{"formula": "HfCoAl", "sg": "P-62m", "case": "(10-10) surface, 5.9 Å film", "xc": "BLYP", "remark": "doubtful", "density of states within about 0.2 eV of the Fermi level [states/eV per atom]": 0.951}
{"formula": "Au2CoY8", "sg": "C2/m", "xc": "PET-OMat-S (machine-learned potential)", "formation energy [eV/atom]": -0.37}